First-principles data

We ran PBEsol on Ba2SbNbO6 (space group P4/mmm) (remark: doubtful) and found that its density of states within about 0.2 eV of the Fermi level is 0.164 states/eV per atom.
When LiIrGa2 (space group Fm-3m) is calculated with LDA, the density of states within about 0.2 eV of the Fermi level is 0.379 states/eV per atom, the mean Fermi velocity is 8.280 10⁵ m/s, the shear modulus (Hill average) is 38.94 GPa, the Young's modulus (Hill average) is 107.2 GPa, the elastic constant C11 is 156.0 GPa and the elastic constant C12 is 138.0 GPa.
We ran WC on HfSn (space group Pm3̄m) and found that its density of states within about 0.2 eV of the Fermi level is 1.306 states/eV per atom and its mean Fermi velocity is 3.709 10⁵ m/s.
We ran PW91 on N₂TaV (space group P4/mmm) (at 10 GPa) and found that its density of states within about 0.2 eV of the Fermi level is 0.706 states/eV per atom and its mean Fermi velocity is 4.972 10⁵ m/s.
We ran r2SCAN on Al₂NiW (space group Fm3̄m) and found that its density of states within about 0.2 eV of the Fermi level is 0.760 states/eV per atom and its mean Fermi velocity is 4.271 10⁵ m/s.
We ran rVV10 on AlW₃ (space group Pm3̄n) and found that its density of states within about 0.2 eV of the Fermi level is 0.424 states/eV per atom.
When MnFeCo2Ni4 (space group Pmm2) (+3% shear strain between [010] and [001]) is calculated with PBEsol, the density of states within about 0.2 eV of the Fermi level is 0.985 states/eV per atom, the spin polarisation near the Fermi level is -9.03 %, the largest spin moment on one atom is 2.894 μB, the energy relative to the unstrained cell is 4.522 meV/atom and the shear stress is 4.575 GPa.
When CsCl-type AlNi (+2% uniaxial strain along [111]) is calculated with LDA, the density of states within about 0.2 eV of the Fermi level is 0.398 states/eV per atom, the mean Fermi velocity is 7.228 10⁵ m/s, the energy relative to the unstrained cell is 4.904 meV/atom and the uniaxial stress, positive in tension is 6.615 GPa.